Computed values

At the HSE06 level, a 2D slab of GaIn3Se3Te (remark: doubtful) shows an electron affinity of 4.20 eV.